Calculations on Hg4Zn3Se2Te5 (R3m) (+0.8% biaxial strain in the (11-20) plane) with DFT (r2SCAN) yield an E(ε) − E(0) of 0.913 meV per atom and a mean biaxial stress (tension positive) of 0.610 GPa.

Calculations on LuScTe2BrCl (Pmm2) (+3% biaxial strain in the (001) plane) with r2SCAN+D3(BJ) yield an E(ε) − E(0) of 16.56 meV per atom and a mean biaxial stress (tension positive) of 2.689 GPa.